Computed values

Formula & Functional & Remark & 0 K thermochemical threshold energy [eV] \\
\hline
the gas-phase ion-pair formation e⁻ + HfF4(NMe3) → HfF3(NMe3)⁺ + F⁻ + e⁻ & r2SCAN-D4//ωB97X-D3(BJ) & not checked against measurements & 9.06 \\
gas-phase dissociative ionization e⁻ + SiH3(NMe2) → SiH3 + NMe2⁺ + 2 e⁻ & CCSD(T)//ωB97X-D3(BJ) & not checked against measurements; a ground state's spin is unsure; the ion is taken intact, though it has a lower isomer & 12.77 \\